DFT results

With HSE06 hybrid DFT, we obtain for B4CrMn (P6/mmm, No. 191) (remark: doubtful) a mean atomic volume of 8.1 Å³/atom.
With HSE06+D3, we obtain for CO2 (R-3c, No. 167) (under an applied pressure of 2 GPa) a lattice parameter a of 9.533 Å, a cell parameter along the c axis of 11.77 Å, a mass density of 1.894 g/cm^3, a mean nearest-neighbour distance of 1.161 Å, a minimum distance from O to its nearest neighbors of 1.161 Å and a first-shell O bond distance (max.) of 1.161 Å. As measured, CO2 (solid, Pa-3) at ambient pressure has a density of 1.594 g/cm³ (173 K).